Calculated properties

We ran PBEsol ΔSCF on r2SCAN+rVV10 geometries on a surface Si atom (bonded to 3 Si, and to Cl of the adsorbate; 0.3 Å below the adsorbate-free surface's top heavy atom; one of 3 alike) beside reacted MoCl5 (split into Cl3Mo (on Si) and 2 × Cl (on Si)) on pristine p(2×2)-reconstructed Si(100) with buckled dimers (coverage 0.85 per nm²) (remark: its lab check passed, but had no case like this; other products may be lower) and found that its Si 2p3/2 core ionization energy (relative to the vacuum level of the surface with no adsorbate, calibrated using one experimental peak) is 105.15 eV and its Si 2p3/2 binding energy shift relative to the substrate peak is 0.81 eV.